Computed values

Mg substituting for Mo at the coincidence interface of tetragonal MoSi₂(110) with Ti-terminated TiN(111), most favorable segregation site, 1 solute per 0.71 nm², supercell with 4:9 surface cells, rotation angle 0.1°, in-plane strains in TiN of 0.9% and 0.6%; r²SCAN (remark: an idealized interface, with no sites tried inside the TiN); closest Mg-Si separation at the solute atom: 2.53 Å; closest Mg-Ti separation at the solute atom: 2.65 Å; closest Mg-Mo separation at the solute atom: 3.05 Å; Bader charge on the Mg solute atom: 1.55 e; magnetic moment of the Mg solute (Hirshfeld): 0.00 μB; Voronoi polyhedral volume of the Mg solute atom: 15.3 Å³